First-principles data

La2PdIrO6 (space group P21/c) | r2SCAN | largest local moment: 0.45 Bohr magnetons | magnetization: 0.00 T | energy by which FM order is favored over the best competing order: -5 meV per magnetic atom
Cu2SiO4 (space group I41/a) | r2SCAN | largest local moment: 0.65 Bohr magnetons | magnetization: 0.00 T | energy by which FM order is favored over the best competing order: -28 meV per magnetic atom